Computed values

- low-density amorphous InGaZnO₄ (mass density 5.53 g/cm³) containing an H_i defect, mean over 3 sites with 3 In around the hydroxyl's O: DFT-HSE06 (remark: a learned potential made the glass; not checked against measurements) minimum single-hop proton migration barrier to another O, q = +1 0.64 eV